Simulation summary

Compound & Case & Method & Remark & Result \\
\hline
non-crystalline Al$_2$O$_3$ carrying 7.2 OH per nm² of surface & C atom (bonded to 2 H, C and Si) of intact adsorbed (3-aminopropyl)triethoxysilane, adsorbate coverage of 0.45 per nm² & HSE06 ΔSCF on r2SCAN+rVV10 geometries & not checked against measurements; one small patch, and a learned potential made the glass; the surface is metastable, as it has a lower form & core-level C 1s binding-energy shift (relative to C bonded to 2 H, C and Si in gaseous APTES) 0.07 eV \\
SiO$_2$(101) (α-cristobalite, single SiOH: 4.9 nm⁻²) & C atom (in C6H17N2OZr; bonded to 3 H and N; C-N 1.44 Å) of the adsorbed product of the step O-Zr(NEtMe)3* + H2O → O-Zr(NEtMe)2(OH)* + HNEtMe (earlier: Zr(NEtMe)4 binds at O-H and loses NEtMe as HNEtMe), adsorbate coverage of 0.61 per nm² & r2SCAN ΔSCF on r2SCAN+rVV10 geometries & not checked against measurements; the product may have lower forms & C 1s core-level binding-energy shift relative to C bonded to 3 H and N in gaseous Zr(NEtMe)4, averaged over 4 such atoms -0.09 eV; initial-state part of the C 1s shift (relative to C bonded to 3 H and N in gaseous Zr(NEtMe)4, a mean over 4 such atoms) 0.23 eV; final-state (screening) part of the C 1s shift (relative to C bonded to 3 H and N in gaseous Zr(NEtMe)4, a mean over 4 such atoms) -0.32 eV \\
chlorinated monoclinic HfO2(-111), with 2.3 terminal Cl and 6.9 bridging Cl per nm² & C atom (bonded to H and 2 O) of intact adsorbed HCOOH, coverage 0.76 per nm² & HSE06 ΔSCF on r2SCAN+rVV10 geometries & not checked against measurements; less sure, as electrons probably drifted into a level that the hole pulls down & shift in carbon 1s binding energy from that of carbon bonded to H and 2 O in HCOOH vapour -0.21 eV \\